First-principles data

When NiCo₂Si₃P₆ in C2 (at 4 GPa) is calculated with MACE-MPA-0 (machine-learned potential) (remark: without LO-TO splitting), the highest zone-center phonon is 413 cm-1.
When YZnGa2 in P4/mmm is calculated with SevenNet-0 (machine-learned potential), the elastic constant C44 is 33.42 GPa, the Poisson's ratio (Hill average) is 0.317, the longitudinal speed of sound in a polycrystal is 3.924 km/s, the transverse speed of sound in a polycrystal is 2.032 km/s and the elastic Debye temperature is 252.3 K.
When AlSiP in P3m1 (uniaxial [0001] strain of -1.5%) is calculated with r²SCAN, the volume is 20.3 Å³/atom.
When TiYO in P4/nmm is calculated with LDA (remark: doubtful: it includes the strain energy of another functional's geometry), the formation energy is -2.14 eV/atom.
We ran r2SCAN+SOC on B5N2Sb2As in Cm and found that its density of states within about 0.4 eV of the Fermi level is 0.061 states/eV per atom.
We ran SCAN on CdNi2Si2 in I4/mmm and found that its theoretical band gap is 0.00 eV.
When InGaS₂ in R3m is calculated with TPSSh, the theoretical band gap is 1.16 eV.
We ran HSE03 on SrCu2In5 in C2/m and found that its density of states within about 0.2 eV of the Fermi level is 0.284 states/eV per atom.
When Al₂Ga₂P₃Sb in C2 (at 1.5 GPa) is calculated with PBEsol (remark: without LO-TO splitting), the highest zone-center phonon is 443 cm-1.
We ran rVV10 on LuSbI6 in C2 (+1% biaxial strain in the (001) plane) and found that its lowest optical phonon at the zone centre (negative if imaginary) is 34.22 cm⁻¹.
When GaNiY₂ in P4/mmm is calculated with MACE-MPA-0 (machine-learned potential) (remark: without LO-TO splitting), the highest zone-center phonon is 149 cm-1.
We ran r²SCAN on arsenopyrite-type IrN₂ (uniaxial [010] strain of -1.2%) and found that its theoretical band gap is 0.46 eV.